DFT results

lone zirconium atom on a free-standing one-layer 1H-MoSe₂ membrane with a small pore of two neighbouring missing Se columns / rev-vdW-DF2 on r2SCAN+rVV10 geometries (remark: not checked against measurements; leaving the opening costs more; at its deepest site the atom has taken the place of one Mo, which it pushed off) / trans-sheet penetration energy barrier measured from the deepest adsorption or binding site: 0.76 eV